Computed values

Within PET-OMat-S+D3(BJ) (machine-learned potential), the (11-20) Hf2P2S surface (P-3m1) (7.5 Å thick layer) is found to have a surface formation energy of 1.1 J m⁻². Within PBE+D3(BJ), a 2D form of MoPI (P63mc) (2-layer) (remark: doubtful) is found to have an E_vac − E_F of 5.2 eV.